Simulation summary

GeAsP [P21]
functional: r²SCAN+rVV10
B: 25.3 GPa

TiNb₃P₆O₂₄ [P1]
functional: r²SCAN+U
B: 68.3 GPa